PbVW12 (space group I4/mmm, #139) by r2SCAN => ρ_calc 17.47 g/cc, energy above the convex hull of competing phases 65 meV/atom, crystal binding energy relative to isolated atoms 7.33 eV atom⁻¹, N(EF) 0.41 per eV per atom
RhIrPt (space group Pmmn) by r2SCAN => ρ_calc 18.85 g/cc, energy above the convex hull of competing phases 12 meV/atom, crystal binding energy relative to isolated atoms 6.10 eV atom⁻¹, N(EF) 1.34 per eV per atom
K2BiSbTe4 (space group R-3m) by r²SCAN+rVV10 => G 18 GPa, elastic modulus 45 GPa
B5GeSi (001) (space group C2, #5) by PBEsol => surface energy γ 2.42 J m⁻²
As6Cu12Pd5 (10-10) (space group P31m, #157) by RPBE => non-dissociative O2 adsorption energy with the RPBE functional -0.75 eV
FeGa6Ru (021) (space group Cmmm, #65), spin polarisation off by r2SCAN (remark: may be polar) => surface energy γ 1.35 J m⁻²
HfPd3 (space group P6_3/mmc, #194) by r2SCAN => bulk elastic modulus 194 GPa
La2NSeF (space group P21/m) by r2SCAN => bulk elastic modulus 66 GPa
Mn3AlI7 (space group R-3) by r²SCAN+U+rVV10 => bulk elastic modulus 14 GPa
Mg7Fe2O9 (space group Fm-3m) by r²SCAN+U => ρ_calc 4.13 g/cc, energy above the convex hull of competing phases 13 meV/atom
KLi5Nb6O12 (space group P-3m1, #164) by HSE06 => calculated band gap Eg 2.38 eV
CsRbGdLuO4 (space group P2/m), (001) surface by r²SCAN+rVV10 (remark: may be polar) => surface energy γ 1.92 J m⁻²
anti-bixbyite Cd3N2, spin polarisation off by r²SCAN+rVV10 => volume 15.7 Å3/atom
I3KP2Sr4 (space group Immm, #71), Te(I) center by r²SCAN, against HSE06's band edges => deepest defect level measured from the nearest band edge 0.54 eV, acceptor ionisation energy (EA − EV) 0.54 eV, classical capture barrier height in the configuration coordinate diagram 1.29 eV
As4Sc3Ti (space group R-3m, #166) by r2SCAN => formation energy from the elements -1.44 eV atom⁻¹
Mg22SnTe24 (space group Pmm2, #25) by r2SCAN => magnetization M 0.00 μ_B/atom